hexagonal LaNiCu (#187) by r2SCAN -> mean Bader basin volume (La) 22.2 Å³, mean Bader basin volume (Ni) 19.0 Å³, mean Bader basin volume (Cu) 18.3 Å³
tetragonal V3Mn2Rh (#123) by r2SCAN -> mean Bader basin volume (V) 11.1 Å³, mean Bader basin volume (Mn) 14.6 Å³, mean Bader basin volume (Rh) 18.6 Å³
orthorhombic TiPt2Au (#59) by r2SCAN -> mean Bader basin volume (Ti) 9.1 Å³, mean Bader basin volume (Pt) 18.1 Å³, mean Bader basin volume (Au) 17.2 Å³
cubic La12Ni6Al (#204) by r2SCAN -> mean Bader basin volume (La) 28.6 Å³, mean Bader basin volume (Ni) 22.7 Å³, mean Bader basin volume (Al) 42.5 Å³
monoclinic Sc2PdGe (#11) by r2SCAN -> mean Bader basin volume (Sc) 11.6 Å³, mean Bader basin volume (Pd) 26.5 Å³, mean Bader basin volume (Ge) 26.8 Å³
orthorhombic YSc5In6 (#71) by r2SCAN -> mean Bader basin volume (Y) 17.7 Å³, mean Bader basin volume (Sc) 14.1 Å³, mean Bader basin volume (In) 31.3 Å³
tetragonal MnRh4AuGa2 (#123) by r2SCAN -> mean Bader basin volume (Mn) 10.0 Å³, mean Bader basin volume (Rh) 16.1 Å³, mean Bader basin volume (Au) 16.6 Å³, mean Bader basin volume (Ga) 11.5 Å³
tetragonal ScNi9Sn2 (#123) by r2SCAN -> mean Bader basin volume (Sc) 9.3 Å³, mean Bader basin volume (Ni) 12.4 Å³, mean Bader basin volume (Sn) 14.7 Å³
tetragonal CuGaAl (#131) by r2SCAN -> mean Bader basin volume (Cu) 20.7 Å³, mean Bader basin volume (Ga) 17.1 Å³, mean Bader basin volume (Al) 9.2 Å³
rhombohedral Sc8CP3Se4 (#166) by r2SCAN -> mean Bader basin volume (Sc) 10.7 Å³, mean Bader basin volume (C) 20.5 Å³, mean Bader basin volume (P) 26.7 Å³, mean Bader basin volume (Se) 28.6 Å³
Cs2SnI3Cl (Immm) by r²SCAN+rVV10 -> mean Bader basin volume (Cs) 42.4 Å³, mean Bader basin volume (Sn) 22.7 Å³, mean Bader basin volume (I) 56.6 Å³, mean Bader basin volume (Cl) 35.1 Å³
orthorhombic TlCeHgTe3 (#63) by r²SCAN+rVV10 -> mean Bader basin volume (Tl) 31.4 Å³, mean Bader basin volume (Ce) 22.4 Å³, mean Bader basin volume (Hg) 26.1 Å³, mean Bader basin volume (Te) 41.0 Å³
orthorhombic BaCa2RhO5 (#71) by r2SCAN -> mean Bader basin volume (Ba) 22.9 Å³, mean Bader basin volume (Ca) 11.7 Å³, mean Bader basin volume (Rh) 10.4 Å³, mean Bader basin volume (O) 13.4 Å³
orthorhombic MoIr2Zn2 (#65) by r2SCAN -> mean Bader basin volume (Mo) 12.1 Å³, mean Bader basin volume (Ir) 17.4 Å³, mean Bader basin volume (Zn) 13.5 Å³
tetragonal Pd5Au2Zn (#139) by r2SCAN -> mean Bader basin volume (Pd) 15.3 Å³, mean Bader basin volume (Au) 17.6 Å³, mean Bader basin volume (Zn) 11.3 Å³
tetragonal MnPd2Au (#123) by r2SCAN -> mean Bader basin volume (Mn) 10.9 Å³, mean Bader basin volume (Pd) 16.3 Å³, mean Bader basin volume (Au) 18.5 Å³
NiPt5Ga2 (Pbam) by r2SCAN -> mean Bader basin volume (Ni) 10.2 Å³, mean Bader basin volume (Pt) 16.9 Å³, mean Bader basin volume (Ga) 10.2 Å³
orthorhombic MnIr3Ga2 (#65) by r2SCAN -> mean Bader basin volume (Mn) 9.4 Å³, mean Bader basin volume (Ir) 18.2 Å³, mean Bader basin volume (Ga) 9.7 Å³
K3Pd3As2 (R-3m) by r²SCAN+rVV10 -> mean Bader basin volume (K) 20.4 Å³, mean Bader basin volume (Pd) 22.9 Å³, mean Bader basin volume (As) 31.5 Å³
rhombohedral Cs2Cu3AcF12 (#166) by r2SCAN -> mean Bader basin volume (Cs) 34.5 Å³, mean Bader basin volume (Cu) 8.1 Å³, mean Bader basin volume (Ac) 20.3 Å³, mean Bader basin volume (F) 14.4 Å³
orthorhombic ZrPS (#71) by r2SCAN -> mean Bader basin volume (Zr) 12.5 Å³, mean Bader basin volume (P) 20.8 Å³, mean Bader basin volume (S) 21.1 Å³
triclinic C3H12NNaO8P2 (#2) by r²SCAN+rVV10 -> mean Bader basin volume (Na) 8.2 Å³, mean Bader basin volume (C) 7.9 Å³, mean Bader basin volume (P) 3.6 Å³, mean Bader basin volume (O) 17.4 Å³, mean Bader basin volume (N) 13.2 Å³, mean Bader basin volume (H) 3.2 Å³
tetragonal LaAg2PuO2Te2 (#99) by r2SCAN -> mean Bader basin volume (Ag) 19.9 Å³, mean Bader basin volume (La) 20.1 Å³, mean Bader basin volume (Pu) 20.2 Å³, mean Bader basin volume (O) 13.2 Å³, mean Bader basin volume (Te) 34.2 Å³
tetragonal CoGaTeO6 (#102) by r²SCAN+U -> mean Bader basin volume (Co) 7.3 Å³, mean Bader basin volume (Ga) 6.7 Å³, mean Bader basin volume (Te) 8.5 Å³, mean Bader basin volume (O) 11.2 Å³
cubic NiHfF6 (#225) by r²SCAN+U -> mean Bader basin volume (Ni) 8.7 Å³, mean Bader basin volume (Hf) 9.8 Å³, mean Bader basin volume (F) 16.0 Å³
NiMn2O4 (Fdd2) by r²SCAN+U -> mean Bader basin volume (Ni) 10.9 Å³, mean Bader basin volume (Mn) 7.9 Å³, mean Bader basin volume (O) 12.1 Å³
Cu2Zn4Al (Cmmm) by r2SCAN -> mean Bader basin volume (Cu) 14.4 Å³, mean Bader basin volume (Zn) 13.4 Å³, mean Bader basin volume (Al) 11.4 Å³
diaboleite (Pb2Cu(OH)4Cl2) by r²SCAN+U+rVV10 -> mean Bader basin volume (Pb) 23.6 Å³, mean Bader basin volume (Cu) 9.7 Å³, mean Bader basin volume (O) 15.0 Å³, mean Bader basin volume (H) 2.4 Å³, mean Bader basin volume (Cl) 29.6 Å³
monoclinic Er4OsBr4 (#15) by r²SCAN+rVV10 -> mean Bader basin volume (Er) 17.4 Å³, mean Bader basin volume (Os) 34.1 Å³, mean Bader basin volume (Br) 33.7 Å³
monoclinic K2Mn2US6 (#12) by r2SCAN -> mean Bader basin volume (K) 21.7 Å³, mean Bader basin volume (Mn) 11.1 Å³, mean Bader basin volume (U) 18.2 Å³, mean Bader basin volume (S) 30.0 Å³
hexagonal NdAuSn (#186) by r2SCAN -> mean Bader basin volume (Nd) 20.7 Å³, mean Bader basin volume (Au) 27.9 Å³, mean Bader basin volume (Sn) 26.4 Å³
tetragonal Cu2InAlSe4 (#82) by r2SCAN -> mean Bader basin volume (Cu) 15.5 Å³, mean Bader basin volume (In) 20.7 Å³, mean Bader basin volume (Al) 6.6 Å³, mean Bader basin volume (Se) 31.5 Å³